Crystal	System	Theory	Remark	Stable charge state at the VBM of amorphous InGa3Zn2O8 [e]	Stable charge state with the Fermi level at the conduction band minimum of a-InGa3Zn2O8 [e]
Mg on Ga's site near the interface of amorphous HfO2 on amorphous InGa3Zn2O8	2.9 Å into the amorphous InGa3Zn2O8 from interface 1	r2SCAN meta-GGA	one site in one model; shallow levels aren't counted	0.00	-1
an O vacancy with added H near the interface of amorphous Al2O3 on amorphous InGa3Zn2O8	0.4 Å into the amorphous Al2O3 from interface 2	TASK	one site in one model; shallow levels aren't counted; the passivant doesn't stay bonded at the defect; includes a wider rearrangement of the stack	3	1